Computed values

We ran r²SCAN+rVV10 on BMe3 adsorbed on bare cubic TaN(100), distorted (coverage 0.65 per nm², intact) (remark: the thin slab distorts; the surface is metastable, as it has a lower form) and found that its shortest C-Ta bond length between adsorbate and surface is 2.67 Å, its shortest H-Ta bond length between adsorbate and surface is 2.25 Å, its shortest B-N bond length between adsorbate and surface is 1.61 Å, its largest change in d(B–C) from the free to the adsorbed molecule is 0.095 Å and its largest change in d(C–H) from the free to the adsorbed molecule is 0.024 Å.